Task: estimate the r2SCAN result for InAlPAs (space group R3m, #160) ((0001) in-plane biaxial strain of +0.5%).
Answer: energy difference ΔE with respect to the unstrained lattice 0.581 meV per atom and mean in-plane stress (negative in compression) 0.779 GPa

Task: estimate the r2SCAN result for K₂PbSb₂ (space group Ibam, #72).
Answer: ΔHf -0.4 eV atom⁻¹

Q: What does HSE06 give for Si₂CN₄ (space group Aea2, #41) ((001) in-plane biaxial strain of +0.5%)?
A: The calculated band gap is 5.8 eV.

Task: estimate the WC result for TiWTaC3 (space group P3m1).
Answer: cell volume per atom 10 Å³ per atom

Q: What does r2SCAN give for Cu₃NCl₂I (space group Pm, #6) (remark: without LO-TO splitting)?
A: The highest Γ-point phonon frequency is 677 cm-1.

Q: What does HSE06 give for Si₄C₃Ge (space group Pmm2, #25) ((001) in-plane biaxial strain of +1%) (remark: doubtful)?
A: The energy difference ΔE with respect to the unstrained lattice is 2.369 meV per atom.

Q: What does r2SCAN+D4 give for MgZnSSe (space group P-4m2, #115) ((001) in-plane biaxial strain of +1%)?
A: The lowest ω_opt(Γ) (< 0 if imaginary) is 58.13 cm-1, the average high-frequency dielectric constant is 4.893, the orientationally averaged refractive index in the long-wavelength limit is 2.212 and the refractive index difference ne − no is -0.042.

Q: What does r2SCAN give for AuCoP (space group F-43m, #216)?
A: The cell volume per atom is 15 Å³ per atom.

Q: What does LDA give for CoNiCu (space group I4mm, #107)?
A: The cell volume per atom is 10 Å³ per atom.

Q: What does LDA give for YHBrI (space group R3m, #160)?
A: The cell volume per atom is 23 Å³ per atom.

Task: estimate the PBEsol result for ZrTaW₈ (space group P-1, #2).
Answer: cell volume per atom 16 Å³ per atom

Task: estimate the PBEsol result for Cs₂AgTaSe₄ (space group Fddd, #70) (under uniaxial strain of +2% in the [010] direction).
Answer: first-shell Ag bond distance (max.) 2.614 Å and average strain perpendicular to the loading direction -0.495 %